DFT results

triclinic Ba$_{4}$VN$_{4}$ [P$\bar{1}$] was studied in r2SCAN + SOC (remark: The undoped crystal's own electrons and holes change the coefficient by 10 μV/K or more up to 10¹⁹ per cm³ at 300 K, up to 10²⁰ at 600 K and up to 10²⁰ at 900 K, and the second set's often at heavier doping and lower temperature too. Those values, of which some even have their sign reversed, hang on the gap, and on giving electrons and holes the same relaxation time. r2SCAN usually makes a gap too narrow. HSE06 gives these bands a gap of 0.36 eV), where its intrinsic conductivity normalised by the relaxation time τ at room temperature equals 0.17 ×10¹⁸ per Ω m s, its intrinsic conductivity normalised by the relaxation time τ at 600 K equals 1.7 ×10¹⁸ per Ω m s and its intrinsic conductivity normalised by the relaxation time τ at 900 K equals 4.3 ×10¹⁸ per Ω m s.